Zr_i in amorphous W<sub>39</sub>Si<sub>23</sub>N<sub>38</sub> (largest-void insertion with ionic relaxation, mean of the per-site values) was studied in r²SCAN (remark: a learned potential made the glass), where its Bader charge of Zr (at the easiest hop's saddle) equals 1.97 e, its Bader volume of Zr (at the easiest hop's saddle) equals 13.2 Å³, its magnetic moment of Zr (at the easiest hop's saddle) equals 0 μB and its distance from Zr to its nearest atom (at the easiest hop's saddle) equals 2.09 Å. Within r2SCAN on r2SCAN+rVV10 geometries, a Zr atom (in Cl3Zr; bonded to 3 Cl, and to 3 O of the surface) of reacted ZrCl4 (split into Cl3Zr (on In and O) and Cl (on In)) on clean bixbyite In<sub>2</sub>O<sub>3</sub>(111) surface (θ = 0.56 nm⁻²) (remark: other products may be lower) is found to have a Bader charge of Zr (ground state) of 2.49 e, a Bader charge of Zr (with the core hole, counting its charge) of 2.46 e and an adsorbate's gain of Bader electrons with the core hole (which overstates the charge transfer) of 0.55. Within r²SCAN, Zr diffusing by the vacancy mechanism in dimolybdenum carbide in #60 (replacing molybdenum, paired with a molybdenum vacancy, with a < c < b) is found to have a Bader charge of Zr (at the transition state) of 1.60 e, a magnetic moment of Zr (at the transition state) of 0 μB, a relaxation volume (at the transition state) of 2.3 Å³ and a shortest Zr-C distance (at the transition state) of 2.20 Å. Within r²SCAN, an extra Zr atom in hydrogenated amorphous silicon carbonitride (SiCN:H) with 39% H (charge +2, mean over cells' lowest sites) (remark: the glass is a bond-switching model) is found to have a Bader charge of Zr of 2.28 e and a net spin moment of 0.0 μB. Within r²SCAN, the Hf–Hf complex (Hf<sub>Zr</sub>–Hf<sub>Zr</sub>) in monoclinic zirconium dioxide (q = 0) is found to have a Bader charge of Zr (mean over 2 atoms 5.0 Å from the defect's centre) of 2.66 e. Si on Al's site next to Zr on Al's site in alpha-Al2O3 in R-3c (charge 0, atom: Zr with 6 O at 2.04 to 2.18 Å and 1 Si at 2.52 Å, part of the defect) was studied in r²SCAN, where its Bader charge of Zr (ground state) equals 2.38 e. Within r²SCAN, the Li–Zr complex (Li<sub>i</sub>–Zr<sub>Hf</sub>) in monoclinic hafnia in #14 (charge +1, atom: Zr with 7 O at 2.06 to 2.25 Å, part of the defect) is found to have a Bader charge of Zr (ground state) of 2.67 e. Within r2SCAN on r2SCAN+rVV10 geometries, a Zr atom (in C9H17N2Zr; bonded to 2 N and 5 C, and to 2 O of the surface) of the adsorbed product of the step ZrCp(NMe2)3 → Zr(C5H5)(NMe2)2* + NMe2* on clean wurtzite ZnO(10-10) (θ = 0.75 nm⁻²) (remark: the product may have lower forms) is found to have a Bader charge of Zr (ground state) of 2.39 e, a Bader charge of Zr (with the core hole, counting its charge) of 2.28 e and an adsorbate's gain of Bader electrons with the core hole (which overstates the charge transfer) of 0.46. Within r2SCAN on r2SCAN+rVV10 geometries, a Zr atom (bonded to 3 N and 5 C, and to Si of the surface) of intact adsorbed ZrCp(NMe2)3 on clean C54-TiSi<sub>2</sub>(001) (θ = 0.64 nm⁻²) (remark: the thin slab distorts; the surface is metastable, as it has a lower form; at best metastable, as a reacted form is lower) is found to have a Bader charge of Zr (ground state) of 2.12 e, a Bader charge of Zr (with the core hole, counting its charge) of 1.72 e and an adsorbate's gain of Bader electrons with the core hole (which overstates the charge transfer) of 1.15. Within r2SCAN on r2SCAN+rVV10 geometries, a Zr atom (in C4H14N2OZr; bonded to O and 2 N, and to 3 O of the surface) of the adsorbed product of the step O-Zr(NMe2)3* + H2O → O-Zr(NMe2)2(OH)* + HNMe2 (earlier: Zr(NMe2)4 binds at O-H and loses NMe2 as HNMe2) on OH-terminated amorphous Ta<sub>2</sub>O<sub>5</sub> (4.7 OH nm⁻²) (θ = 0.79 nm⁻²) (remark: one small patch, and a learned potential made the glass; the surface is metastable, as it has a lower form; one NMe2 had taken a further hydrogen beforehand, which the equation doesn't show; the product may have lower forms) is found to have a Bader charge of Zr (ground state) of 2.57 e, a Bader charge of Zr (with the core hole, counting its charge) of 2.58 e and an adsorbate's gain of Bader electrons with the core hole (which overstates the charge transfer) of 0.37. Within r²SCAN, Zr_i in amorphous Ti<sub>35</sub>Al<sub>15</sub>N<sub>50</sub> (largest-void insertion with ionic relaxation, mean of the per-site values) (remark: a learned potential made the glass) is found to have a Bader charge of Zr (at rest) of 2.02 e, a Bader volume of Zr (at rest) of 12.5 Å³, a magnetic moment of Zr (at rest) of 0 μB and a distance from Zr to its nearest atom (at rest) of 2.14 Å.